## ordered Mg0.5Zn0.5Se in R-3m, No. 166, 0.5 GPa
SCAN results
computed direct gap Eg,dir: 1.160 eV

## BaMnPbSb in Imm2, No. 44, constrained to the BaMnPbBi lattice
vdW-DF-cx results
total magnetic moment per atom: 0.0 Bohr magnetons per atom